| Crystal | Symmetry | Theory | Elastic constant C44 [GPa] | Poisson's ratio (Hill average) | Longitudinal speed of sound in a polycrystal [km/s] | Transverse speed of sound in a polycrystal [km/s] | Elastic Debye temperature [K] |
|---|---|---|---|---|---|---|---|
| MgCd3STe3 | P3m1 | PET-OMat-S (machine-learned potential) | 11.85 | 0.337 | 3.333 | 1.652 | 172.2 |